First-principles data

* Cd2SnTe2Se2 in P2, at 6 GPa: TASK theoretical direct gap E_g,dir 0.921 eV
* Ga2GeTe in I-42d, #122, at 4 GPa: DFT (PBEsol) atomic volume 24.6 A^3/atom
* Bi12SnO20 in I23, #197: DFT (PBEsol) C44 26.58 GPa, polycrystalline Poisson's ratio ν (Hill average) 0.255, v_L (polycrystal) 3.338 km/s, transverse acoustic velocity v_T in polycrystalline form 1.914 km/s, θ_D from the mean sound velocity 251.1 K
* BeCd3Te3S in Cm, #8: DFT (r2SCAN) static relative permittivity 10.6
* KRb3In4Pb2Sn2 in I4mm: MACE-MPA-0 (machine-learned potential) transverse acoustic velocity v_T in polycrystalline form 1.184 km/s, θ_D from the mean sound velocity 117.1 K
* CsLiZrF6 in P312, #149: DFT (r2SCAN) directional harmonic mean hole mass ⟨1/m_h*⟩⁻¹ 2.466 m0
* Mg3Se2Te in Imm2: DFT (r2SCAN) lowest optical phonon frequency at Γ (imaginary shown as negative) 62.91 cm-1, average ε_∞ 4.537, n_∞ (orientational average) 2.130
* ordered Mg0.5Zn0.5Se in Pmn21, #31: DFT (PBEsol) static relative permittivity 8.6
* W4Cu3 in P6/mmm, #191: PET-MAD-S 1.6 (machine-learned potential) arithmetic mean of the Voigt and Reuss shear moduli 82.08 GPa, polycrystalline Young's modulus (Hill) 219.7 GPa, C11 387.4 GPa, C12 187.0 GPa, C13 99.64 GPa, C33 489.9 GPa
* L11 PtAg: DFT (PBEsol) electronic DOS in a window of about ±0.2 eV centered on the Fermi energy 0.394 states/eV per atom, Fermi velocity averaged over the Fermi surface 8.534 10⁵ m/s
* SnP3 in Pmm2, #25: HSEsol lowest optical phonon frequency at Γ (imaginary shown as negative) -208.5 cm-1
* Zn6Se2TeS3 in P1: DFT (PBEsol) average ε_∞ 7.108, n_∞ (orientational average) 2.666
* ordered Mg0.2Cd0.8O in I4/m, #87, +1% biaxial strain in the (100) plane: DFT (r2SCAN) lowest optical phonon frequency at Γ (imaginary shown as negative) 41.42 cm-1
* SrHfP2O8 in P-3, #147: HISS+SOC θ_D from the mean sound velocity 437.1 K
* TlInSeI6 in I-4, #82: PET-MAD-S 1.6 (machine-learned potential) enthalpy of formation -0.43 eV/atom
* NaLiAu2F8 in C2/m, #12, +3.6% biaxial strain in the (001) plane, other dimensions held: hybrid DFT (HSE06) (remark: without LO-TO splitting) maximum zone-center phonon frequency (no LO-TO splitting) 606 cm-1
* YGe3 in Cmcm, +1% uniaxial strain along [010]: DFT (r2SCAN) maximum distance from Y to its first-shell neighbors 3.283 Å, mean ε_trans -0.211 %
* PtPdTe3S in P3m1, #156: rVV10 C33 60.61 GPa, C44 20.64 GPa, polycrystalline Poisson's ratio ν (Hill average) 0.308
* ZrPtAl in P-62m, #189: SevenNet-0 (machine-learned potential) lowest optical phonon frequency at Γ (imaginary shown as negative) 49.58 cm-1
* Au4AgIn in C2/m, #12, -0.8% uniaxial strain along [001]: DFT (r2SCAN) (remark: without LO-TO splitting) maximum zone-center phonon frequency (no LO-TO splitting) 152 cm-1
* Ti2Ru3 in I4/mmm, #139: hybrid DFT (HSE06) (remark: doubtful: it includes the strain energy of another functional's geometry) enthalpy of formation -0.65 eV/atom
* KRhTe2 in P-3m1: DFT (r2SCAN) atomic volume 28.3 A^3/atom
* W5TaN6 in P3m1: DFT (r2SCAN) enthalpy of formation -0.22 eV/atom
* NbTi2SiC4 in P3m1, #156: DFT (r2SCAN) enthalpy of formation -0.21 eV/atom
* Ta2Ni in I4/mmm: HSE12s electronic DOS in a window of about ±0.2 eV centered on the Fermi energy 0.843 states/eV per atom, Fermi velocity averaged over the Fermi surface 4.208 10⁵ m/s
* MgCd5S6 in Cm: PET-MAD-S 1.6+D3(BJ) (machine-learned potential) atomic volume 24.5 A^3/atom
* CaB2GeO6 in R-3, #148: hybrid DFT (HSE06) (remark: doubtful: it includes the strain energy of another functional's geometry) enthalpy of formation -2.52 eV/atom
* SrPtSiGe2 in Fmm2, #42: DFT (PBEsol) theoretical electronic band gap 0.00 eV
* LaYCuZn in F-43m, #216, on the lattice of LaYAgZn: DFT (PBEsol) theoretical electronic band gap 0.00 eV
* Mg5ZnO6 in P-3m1, #164, at 5 GPa: DFT (r2SCAN) volume change -2.673 %
* GaB4AsP3Sb in P1: r2SCAN+rVV10+SOC alloy formation enthalpy from the I-4 parent compounds GaB4P4Sb and GaB4As4Sb 1.782 meV atom⁻¹
* 1T-NbTe2, -1.5% uniaxial strain along [1-100], other dimensions held: rev-vdW-DF2 electronic DOS in a window of about ±0.2 eV centered on the Fermi energy 0.686 states/eV per atom, Fermi velocity averaged over the Fermi surface 4.259 10⁵ m/s, elastic strain energy 1.998 meV atom⁻¹, uniaxial stress σ (positive in tension) -1.588 GPa